In the lab, MnSe (NaCl type, Fm-3m) shows a band gap of 2.5 eV. Calculations on monoclinic MnSe (space group Cc) with r2SCAN meta-GGA yield a computed band gap Eg of 1.70 eV.